Computed values

At the r2SCAN level, the Bi$_2$Te$_2$Se (100) surface (space group P2$_1$/m, #11) (12.3 Å film) shows an E$_{surf}$ of 0.1 J m⁻².
According to r2SCAN, the AlIn$_2$N$_3$ (11$\bar{2}$0) surface (space group P$\bar{3}$m1, #164) (6.3 Å film) has an E$_{surf}$ of 1.7 J m⁻².
According to HISS, the AgMg$_3$Ba$_4$ (110) surface (space group P4/mmm, #123) (8.9 Å film) (remark: doubtful: it includes the strain energy of another functional's geometry) has an E$_{surf}$ of 0.4 J m⁻².
At the r2SCAN+rVV10 level, the InCoIrSc (110) surface (space group F$\bar{4}$3m, #216) (8.9 Å film) shows an E$_{surf}$ of 2.0 J m⁻².